First-principles data

Formula, Space group, System, Method, Remark, Result
SnPb3Se4, I4/mmm, "(100) slab, t_film = 9.1 Å", DFT (LDA), -, ionisation energy 4.5 eV
In2Hg4AuLiS8, Pm, -, PBEsol+D3(BJ), -, calculated bandgap 0.9 eV
AgZnGaSe3, Cm, "neutral Zn-on-Ga antisite, 36-atom cell", DFT-PBEsol, -, mean density of states in a window of roughly ±0.4 eV centred on E_F 0.166 states/eV per atom
Cu2Pt, P-3m1, "(11-20) slab, t_film = 4.0 Å", hybrid DFT (HSE06), doubtful: it includes the strain energy of another functional's geometry, surface energy γ 1.8 J/m^2
vanadium digermanide, I4/mmm, "neutral B at an interstitial site (B(i)), supercell of 27 atoms", DFT (LDA), -, mean density of states in a window of roughly ±0.4 eV centred on E_F 0.424 states/eV per atom
ZrSc2O, P63/mmc, "(10-10) slab, t_film = 13.6 Å", DFT (r2SCAN), -, mean density of states in a window of roughly ±0.2 eV centred on E_F 0.927 states/eV per atom
WSc6Si7, C2/c, well-separated dopants, MS-B86bl, "doubtful: the average over energy may be far from the value at the Fermi level itself, and can even change the other way", mean density of states in a window of roughly ±0.4 eV centred on E_F 0.472 states/eV per atom
NiNbSi, P4/nmm, "(100) slab, t_film = 8.8 Å", hybrid DFT (HSE06), doubtful: it includes the strain energy of another functional's geometry, surface energy γ 2.9 J/m^2
ScRhCoSi2, I-4m2, "neutral Si-on-Co antisite, 25-atom cell", DFT-PBEsol, -, mean density of states in a window of roughly ±0.4 eV centred on E_F 0.505 states/eV per atom
Pt8Nb, I4/mmm, "(001) slab, t_film = 7.8 Å", hybrid DFT (HSE06), -, mean density of states in a window of roughly ±0.2 eV centred on E_F 0.793 states/eV per atom
HfNiAs2, P4/nmm, "(100) slab, t_film = 3.8 Å", r²SCAN+rVV10, -, surface energy γ 1.2 J/m^2
Ag3VTe4, P-43m, "Se substituting for Te, 1 in 16", DFT-PBEsol, -, substitution energy -0.4 eV
Ir3HfCa2, P63/mmc, "W dopant on a Hf site (W(Hf)), doped with 25% tungsten", hybrid DFT (HSE06), -, mean density of states in a window of roughly ±0.4 eV centred on E_F 0.436 states/eV per atom
SrSn2Se3, P-3m1, -, OFR2, doubtful: it includes the strain energy of another functional's geometry, E_form -1.0 eV/atom
Sn2Au3Pd4, C2/m, "(010) slab, t_film = 6.2 Å", r²SCAN+D3(BJ), doubtful: it includes the strain energy of another functional's geometry, surface energy γ 1.5 J/m^2
ZrCuSn, P-6m2, -, vdW-DF2, -, mean density of states in a window of roughly ±0.2 eV centred on E_F 0.459 states/eV per atom
Li2TlBiCl6, R-3, "Zn substituting for Li, 1 in 6", SOGGA, -, net μ_spin per cell 0.999 Bohr magnetons; maximum site-projected spin moment 0.426 Bohr magnetons
SnCu4Ag, F-43m, "In dopant on a Sn site (In(Sn)), 1 out of 4", MS-B86bl, doubtful: it includes the strain energy of another functional's geometry, substitution energy 0.0 eV
SrHN, Pnma, "(010) surface, 9.7 Å film", hybrid DFT (HSE06), -, electron affinity 1.3 eV
WV2Si6, C222, "(001) slab, t_film = 6.4 Å", MACE-MPA-0 (machine-learned potential), -, surface energy γ 1.8 J/m^2
Cs2CuAuI6, I4/mmm, "(100) surface, 4.0 Å film", DFT-PBEsol, -, surface energy γ 0.1 J/m^2
Al5Ru6P, Immm, "(001) slab, t_film = 12.5 Å", r²SCAN+D3(BJ)-ATM, doubtful: it includes the strain energy of another functional's geometry, surface energy γ 2.7 J/m^2
AlPd2Ni4Ti5, Imm2, -, DFT (r2SCAN), -, average distance d_avg from Pd to the 13 nearest atoms 2.765 Å
Mo3W2S9Se, -, "N dopant on a S site (N(S)) (site 8 of 9) in a sheet, doped with 11.1% nitrogen", DFT (r2SCAN), doubtful, electron work function 5.9 eV
Al3Ga4As7, Imm2, "Si dopant on an As site (Si(As)) (site 4 of 7), 1 out of 14", DFT-PBEsol, -, substitution energy 1.4 eV
Ga3AgCa2Ge4, C222, "Sn dopant on a Ga site (Sn(Ga)) (4-fold site), 1 out of 9", DFT (LDA), -, mean density of states in a window of roughly ±0.4 eV centred on E_F 0.324 states/eV per atom
SnAgAu2, P4/mmm, "Pd dopant on an Ag site (Pd(Ag)), 1 out of 8", DFT-PBEsol, -, mean density of states in a window of roughly ±0.4 eV centred on E_F 0.295 states/eV per atom
In4Na4AsP3, P1, -, r²SCANh, doubtful: it includes the strain energy of another functional's geometry, "E_mix (ref. NaInP and NaInAs, both C2/m) 1.017 meV per atom"
scandium tantalate, P21, -, DFT-PBEsol, -, lowest zone-center optical phonon frequency (negative if imaginary) 122.4 1/cm; ε_∞ (isotropic average) 5.623; static refractive index n(0) averaged over directions 2.371
AlIn2, C2/c, "(001) slab, t_film = 8.9 Å", DFT (r2SCAN), doubtful, mean density of states in a window of roughly ±0.2 eV centred on E_F 0.390 states/eV per atom
MoWRu5Cu, Amm2, -, hybrid DFT (HSE06), -, volume 14 Å³/atom
LiNa4I5, Immm, "neutral I vacancy defect (Vac(I)) (site 3 of 3), supercell of 50 atoms", r²SCAN+D3(BJ)-ATM, -, net μ_spin per cell 1 Bohr magnetons; maximum site-projected spin moment 0.033 Bohr magnetons